{"compound": "BaCa2I4Br2", "space_group": "C2", "method": "HSE06", "remark": "doubtful: it includes the strain energy of another functional's geometry", "energy of mixing from BaCa2Br6 and BaCa2I6 in the P-31m structure [meV/atom]": 3.188}
{"compound": "BaCa2I5Br", "space_group": "Cm", "method": "r2SCAN+D4", "remark": "doubtful: it includes the strain energy of another functional's geometry", "energy of mixing from BaCa2Br6 and BaCa2I6 in the P-31m structure [meV/atom]": 1.419}